With MACE-MPA-0+D3(BJ) (machine-learned potential), we obtain for In2TeSe (space group R3m) (remark: without LO-TO splitting) a highest-frequency Γ mode without LO–TO splitting of 202 cm^-1.
Calculations on Ag5Sr (space group P6/mmm) (biaxially strained by +3% in the (11-20) plane) with CHGNet 0.3.0 (machine-learned potential) (remark: without LO-TO splitting) yield a highest-frequency Γ mode without LO–TO splitting of 164 cm^-1.